Calculated properties

4H-SiC, complex formed by C-site B and C-site P (BC–PC), polytype 4H, defect charge 0, on two C sites with C–Si distances of 1.89 Å (×4) and 1.88–1.90 Å (×4), respectively by r2SCAN (remark: such values missed their lab check) => C 1s binding energy shift relative to defect-free bulk in the initial-state approximation (single atom 3.5 Å from the defect centre) -0.14 eV, initial-state C 1s core-level binding energy shift relative to the pristine crystal, averaged over 4 atoms at 4.1 Å from the defect center (lower value of 2 inequivalent site types at that distance) -0.18 eV, C 1s BE(defective) − BE(pristine), initial state only, single atom, higher-valued of 2 kinds of site at 4.1 Å from the defect centre 0.18 eV, C 1s binding energy shift relative to defect-free bulk in the initial-state approximation (single atom 4.7 Å from the defect centre) -0.23 eV